Simulation summary

r2SCAN+rVV10 gives IrThCa (space group Pnma, #62) a net moment of 0.00 μB per atom.